Computed values

- TiN(111) with θ(O) = 1 at the next N sites and θ(H) = 1/3 on top of the O, bis(ethylcyclopentadienyl)ruthenium adsorbed on a full inhibitor layer of 3-hexyne (bound by hexyne + H* → C6H11*; 3.1 per nm²), simulation cell cross-section 1.62 nm²: r²SCAN+rVV10 d(C_mol···H_inh), shortest 2.57 Å, h(Ru) of the precursor above the uppermost heavy atom of the unperturbed layer 3.2 Å, net Bader charge on the adsorbed molecule 0.01 e